DFT results

Compound	System	Theory	Remark	Lowest segregation energy, referenced to a substitutional site in bulk Ir (negative values favour segregation) [eV]
Sc solute at the Σ5(210)[001] STGB in fcc Ir	solute coverage of one atom per 0.83 nm²	r2SCAN	this method missed its lab check	-0.77